Calculations on Ti–N bond cleavage in Ti(OH)₃-NHTi(OH)₃ (a cluster model of the oxidized titanium nitride surface) by Cl⁻ in aqueous solution (3 added explicit waters, c(etchant) = 1 mol/L, via initial addition of the new group to the metal) with r2SCAN-D4/SMD//B3LYP-D4 (remark: this method missed its lab check; includes the metal's uptake of water; the metal may hold too few waters; forms with a further bridge, which can be much lower, were left out) yield a free energy of the product complex with respect to the isolated reactants at 25 °C of -76.7 kJ/mol.